Task: estimate the r²SCAN+rVV10 result for the reaction Zr* + 4 F* + 3 CH4(g) → Zr vacancy + ZrF(CH3)3(g) + 3 HF(g) at a top Zr atom (originally bonded to 6 F) on ZrF<sub>4</sub> in the amorphous phase (lateral cell area of 1.39 nm²) (remark: this method missed its lab check on which materials etch; one site of one small amorphous model).
Answer: overall reaction energy per atom removed 10.41 eV

Q: What does rev-vdW-DF2//r²SCAN+rVV10 give for the reaction Hf* + 4 F* + SiCl4(g) → Hf vacancy + HfF3Cl(g) + SiFCl3(g) at a top Hf atom (originally bonded to 6 F) on (100) surface of HfF<sub>4</sub> (lateral cell area of 1.52 nm²) (remark: r2SCAN+rVV10 missed its lab check on which materials etch)?
A: The overall reaction energy per atom removed is 2.42 eV.

Q: What does rev-vdW-DF2//r²SCAN+rVV10 give for the reaction Hf* + 4 F* + 3 HBr(g) → Hf vacancy + HfFBr3(g) + 3 HF(g) at a top Hf atom (originally bonded to 5 F and 1 O) on a-HfO<sub>2</sub> surface, F surface density 6.7 nm⁻² (lateral cell area of 1.19 nm²) (remark: r2SCAN+rVV10 missed its lab check on which materials etch; one patch of a glass that a learned potential made; the surface is metastable, as it has a lower form)?
A: The overall reaction energy per atom removed is 4.06 eV.

Task: estimate the HSE06-D3(BJ)//r²SCAN+rVV10 result for the reaction Al* + 3 F* + 2 H2(g) → Al vacancy + AlH2F(g) + 2 HF(g) at a top Al atom (originally bonded to 2 O and 2 F) on a-Al<sub>2</sub>O<sub>3</sub> surface, F surface density 7.2 nm⁻² (lateral cell area of 1.11 nm²) (remark: r2SCAN+rVV10 missed its lab check on which materials etch; one patch of a glass that a learned potential made; the surface is metastable, as it has a lower form).
Answer: overall reaction energy per atom removed 6.32 eV

Task: estimate the RPBE//r²SCAN+rVV10 result for the reaction Zn* + 2 F* + 2 HNMe2(g) → Zn vacancy + Zn(NMe2)2(g) + 2 HF(g) at a top Zn atom (originally bonded to 4 F and 1 O) on F-terminated wurtzite ZnO(10-10) with 11.9 F/nm² (lateral cell area of 1.34 nm²) (remark: r2SCAN+rVV10 missed its lab check on which materials etch; the last uptake includes an O atom's return to its site; the surface is metastable, as it has a lower form).
Answer: overall reaction energy per atom removed 2.77 eV

Task: estimate the RPBE//r²SCAN+rVV10 result for the reaction Zr* + 4 F* + 4 HCOOH(g) → Zr vacancy + Zr(HCOO)4(g) + 4 HF(g) at a top Zr atom (originally bonded to 6 F) on β-ZrF4(100) (1.54 nm² cell) (remark: r2SCAN+rVV10 missed its lab check on which materials etch).
Answer: overall reaction energy per atom removed 2.50 eV

Task: estimate the RPBE//r²SCAN+rVV10 result for the etch reaction CuCl2(s) + CO(g) → CuCl2(CO)(g) of solid CuCl<sub>2</sub> (C2/m) (remark: only r2SCAN+rVV10 has a lab check's verdict).
Answer: overall reaction energy per atom removed 0.08 eV

Q: What does r²SCAN+rVV10 give for the reaction Mg* + 2 HCl(g) + CO(g) → Mg vacancy holding 2 H + MgCl2(CO)(g) at a top Mg atom (originally bonded to 5 O) on bare MgO(100) (1.41 nm² cell) (remark: not checked against measurements)?
A: The overall reaction energy per atom removed is 0.58 eV.